First-principles data

| compound | symmetry | case | theory | remark | result |
|---|---|---|---|---|---|
| gallium nitride (GaN) | - | pair made of a F interstitial defect and a H interstitial defect (F_i–H_i), μ_tot(q = +1) = 1 μB, μ_tot(q = 0) = 0 μB, q = 0 in a metastable atomic configuration | DFT (r2SCAN) | the same atoms are lower as another defect; one charge would lose its carrier to a band; from an extrapolated curve; such barriers missed their lab check, and real ones can be far lower | Marcus capture barrier (electron capture at charge +1) 0.11 eV; classical capture barrier from the configuration-coordinate curves (hole capture at charge 0) 0.80 eV; Marcus capture barrier (hole capture at charge 0) 0.51 eV |
| c-indium oxide | - | Ir atom occupying an In lattice site (IrIn), 6-fold O-coordinated In site, mean distance 2.18 Å, total magnetic moment 1 μB for q = +1 and 0 μB for q = 0 | DFT (r2SCAN) | the carrier changes its orbital on the way; the host also self-traps holes; such barriers missed their lab check, and real ones can be far lower | Marcus capture barrier (hole capture at charge 0) 0.38 eV |
| alpha-quartz silica | P3221 | pair made of a C atom occupying a Si lattice site and an O monovacancy (CSi–VO), μ_tot(q = +1) = 1 μB, μ_tot(q = 0) = 0 μB, q = 0 in a metastable atomic configuration | HISS | one charge is never the lowest (negative U); other motions may carry the capture; one vibration describes it poorly; such barriers missed their lab check, and real ones can be far lower | Marcus capture barrier (electron capture at charge +1) 0.16 eV |
| alpha-Al2O3 | R-3c | Hg on Al's site, net spin 2 μB at charge +1 and 1 μB at charge 0 | DFT (r2SCAN) | the carrier changes its orbital on the way; such barriers missed their lab check, and real ones can be far lower | Marcus capture barrier (hole capture at charge 0) 0.01 eV |
| 4H-silicon carbide | - | pair made of a Mg atom occupying a Si lattice site and Si on the C site (MgSi–SiC), h site of Si, k site of C, net magnetization 2 μB in the +2 charge state and 1 μB in the +1 charge state, +2 charge state in a metastable structure | DD-r2SCAN | it has rearranged away from the named sites; one charge is never the lowest (negative U); such barriers missed their lab check, and real ones can be far lower | Marcus capture barrier (electron capture at charge +2) 1.30 eV; classical capture barrier from the configuration-coordinate curves (hole capture at charge +1) 0.09 eV; Marcus capture barrier (hole capture at charge +1) 0.02 eV |
| beta-silicon nitride | P63/m | pair made of an Al atom occupying a Si lattice site and Si on the N site (AlSi–SiN), N site in a shell of 3 Si, mean radius 1.73 Å, charge states 0 and -1 with net moments of 0 μB and 1 μB respectively, the -1 state being metastable | DD-r2SCAN | one charge is never the lowest (negative U); the pair isn't bound at some charges; other motions may carry the capture; such barriers missed their lab check, and real ones can be far lower | Marcus capture barrier (hole capture at charge -1) 2.10 eV |
| monoclinic HfO2 | P21/c | C on O's site next to Sn on Hf's site, on the O site with 3 Hf neighbours at a mean 2.08 Å, net spin 1 μB at charge +1 and 2 μB at charge 0 | DFT (r2SCAN) | one charge is never the lowest (negative U); the spin is unsure; one vibration describes it poorly; the host also self-traps holes; from an extrapolated curve; such barriers missed their lab check, and real ones can be far lower | Marcus capture barrier (hole capture at charge 0) 0.06 eV |
| silicon (Si) | - | pair made of Pt at a substitutional site and Sb at a substitutional site (PtSi–SbSi), spin state with total moment 0 μB for defect charge +1 and 1 μB for defect charge 0 | HISS | such barriers missed their lab check, and real ones can be far lower | Marcus capture barrier (electron capture at charge +1) 0.53 eV; Marcus capture barrier (hole capture at charge 0) 0.44 eV |
| anatase (titanium dioxide) | - | Ge atom occupying a Ti lattice site (GeTi), spin state with total moment 1 μB for defect charge +1 and 0 μB for defect charge 0 | HISS | from an extrapolated curve; such barriers missed their lab check, and real ones can be far lower | Marcus capture barrier (electron capture at charge +1) 0.42 eV |